Simulation summary

PBEsol run on FeCoPtNi (112̄0) (R3m, No. 160), 3.9 Å thick finished: avg. NN distance r_NN = 2.375 Å, slab thickness between the outermost nuclei = 2.717 Å, minimum nearest-neighbour distance = 2.163 Å
HSE06+D3 run on Ag2HfCl6 (P-31m), sheet, 3 layers finished: avg. NN distance r_NN = 2.521 Å, thickness excluding van der Waals radii = 14.94 Å, average layer-to-layer distance = 6.021 Å
PBEsol run on MgNbCo₂, slab cut parallel to the (110) plane, ~11 Å thick, outermost Mg replaced by In finished: avg. NN distance r_NN = 2.499 Å, thickness excluding van der Waals radii = 9.159 Å, nearest-neighbour distance from a substitution site to the rest of the slab = 2.664 Å
PBEsol run on Co4Ga3Ge (P4/mmm), (110) surface, 8.0 Å film finished: avg. NN distance r_NN = 2.397 Å, slab thickness between the outermost nuclei = 6.504 Å, minimum nearest-neighbour distance = 2.310 Å
PBEsol run on fcc Co (111), 8.0 Å thick finished: avg. NN distance r_NN = 2.391 Å, slab thickness between the outermost nuclei = 5.917 Å, minimum nearest-neighbour distance = 2.391 Å
PBEsol run on TiSiO4, (010) film, about 9 Å thick (on the ordered crystal's own axes), with Se for the outermost O finished: avg. NN distance r_NN = 1.839 Å, thickness excluding van der Waals radii = 10.02 Å, nearest-neighbour distance from a substitution site to the rest of the slab = 2.257 Å
r2SCAN+D3(BJ) run on V2Sn3S10 (C2/m), sheet, 1 layer finished: avg. NN distance r_NN = 2.447 Å, thickness excluding van der Waals radii = 2.997 Å, lattice parameter a = 3.515 Å, b = 30.62 Å
r2SCAN run on Fe₃Co₂Pd (110) (P4/mmm, No. 123), 7.7 Å thick finished: avg. NN distance r_NN = 2.438 Å, slab thickness between the outermost nuclei = 5.980 Å, minimum nearest-neighbour distance = 2.369 Å